Calculated properties

With r2SCAN, we obtain for thorium oxytelluride (ThOTe) (space group P4/nmm) a NN Th–O separation of 2.41 angstrom and a NN Th–Te separation of 3.29 angstrom.

Calculations on Ag2CdGeS4 (space group I-42m) with r2SCAN yield a NN Ge–S separation of 2.24 angstrom, a NN Ag–S separation of 2.54 angstrom and a NN Cd–S separation of 2.57 angstrom.

With r2SCAN, we obtain for IrLaO₃ (space group Pnma) a NN Ir–O separation of 2.07 angstrom and a NN La–O separation of 2.35 angstrom.

Calculations on TiP-type ZrAs (space group P63/mmc) with r2SCAN yield a NN Zr–As separation of 2.68 angstrom.

Calculations on ScK₃Si₂O₇ (space group P6₃/mmc) with r2SCAN yield a NN Si–O separation of 1.62 angstrom, a NN Sc–O separation of 2.12 angstrom and a NN K–O separation of 2.75 angstrom.

With r2SCAN, we obtain for Zn₂Ag₂TeO₆ (space group C2/m) a NN Te–O separation of 1.91 angstrom, a NN Zn–O separation of 2.08 angstrom and a NN Ag–O separation of 2.11 angstrom.

With r2SCAN, we obtain for CdCu₂SiTe₂S₂ (space group C2) a NN Si–S separation of 2.17 angstrom, a NN Cu–S separation of 2.30 angstrom, a NN Si–Te separation of 2.53 angstrom and a NN Cd–S separation of 2.59 angstrom.

With r2SCAN+rVV10, we obtain for lizardite (Mg₃Si₂O₉H₄) (space group P31m) a NN H–O separation of 0.96 angstrom, a NN Si–O separation of 1.59 angstrom and a NN Mg–O separation of 2.01 angstrom.

With r2SCAN, we obtain for PdNdP (space group P6₃/mmc) a NN Pd–P separation of 2.43 angstrom and a NN Nd–Pd separation of 3.13 angstrom.

Calculations on MoCl3 (space group P-31c) with r2SCAN+U+rVV10 yield a NN Mo–Cl separation of 2.47 angstrom.

With r2SCAN, we obtain for ScNaS₂ (space group R-3m) a NN Sc–S separation of 2.60 angstrom and a NN Na–S separation of 2.86 angstrom.

Calculations on Sr2Ca(PO4)2 (space group R-3m) with r2SCAN yield a NN P–O separation of 1.52 angstrom, a NN Sr–O separation of 2.36 angstrom and a NN Ca–O separation of 2.50 angstrom.

Calculations on Nowotny–Juza MgLiAs with r2SCAN yield a NN Li–As separation of 2.67 angstrom and a NN Mg–As separation of 2.67 angstrom.

With r2SCAN, we obtain for TiHf₂O₆ (space group P4₂/mnm) a NN Ti–O separation of 1.97 angstrom and a NN Hf–O separation of 2.08 angstrom.

Calculations on KNa2GaO3 (space group Pnma) with r2SCAN yield a NN Ga–O separation of 1.82 angstrom, a NN Na–O separation of 2.30 angstrom and a NN K–O separation of 2.71 angstrom.

Calculations on ZnCd₂Se₂S (space group Cmc2₁) with r2SCAN+rVV10 yield a NN Zn–S separation of 2.33 angstrom, a NN Zn–Se separation of 2.45 angstrom and a NN Cd–S separation of 2.54 angstrom.

With r2SCAN+rVV10, we obtain for Hg₃K₂Ge₂S₈ (space group C2) a NN Ge–S separation of 2.17 angstrom, a NN Hg–S separation of 2.36 angstrom and a NN K–S separation of 3.21 angstrom.

Calculations on orthorhombic perovskite neodymium scandate with r2SCAN yield a NN Sc–O separation of 2.09 angstrom and a NN Nd–O separation of 2.34 angstrom.

With r2SCAN, we obtain for Ba₁₀P₆O₂₄S (space group P-3) a NN P–O separation of 1.55 angstrom, a NN Ba–O separation of 2.66 angstrom and a NN Ba–S separation of 3.18 angstrom.

Calculations on Ba7SrTi8O24 (space group I4mm) with r2SCAN yield a NN Ti–O separation of 1.82 angstrom, a NN Sr–O separation of 2.70 angstrom and a NN Ba–O separation of 2.77 angstrom.

With r2SCAN+rVV10, we obtain for Mg3Ge6Sb8 (space group P4332) a dNN(Ge–Ge) of 2.44 angstrom, a NN Ge–Sb separation of 2.62 angstrom and a NN Mg–Sb separation of 2.80 angstrom.

With r2SCAN+rVV10, we obtain for NbTl₃Se₄ (space group Pmn2₁) a NN Nb–Se separation of 2.39 angstrom and a NN Tl–Se separation of 2.96 angstrom.

With r2SCAN+rVV10, we obtain for InSiS₃ (space group P-31m) a NN Si–S separation of 2.14 angstrom and a NN In–S separation of 2.67 angstrom.

Calculations on MgLa₂O₄ (space group Cmce) with r2SCAN yield a NN Mg–O separation of 1.97 angstrom and a NN La–O separation of 2.34 angstrom.